Simulation summary

Calculations on a lone Pt adatom on stepped Hf(0001) at the B step (triangular microfacet) with DFT (PBEsol) yield a shortest distance to an Hf atom at the bottom of the step of 2.55 angstrom and an absolute value of the Hirshfeld magnetic moment at the step's foot of 0.00 μ_B.